DFT results

CH3CHOH* → CH3CHO* + H* on Ru(0001)
functional: rev-vdW-DF2
remark: this method missed its lab check
forward activation barrier from the adsorbed reactant: 0.71 eV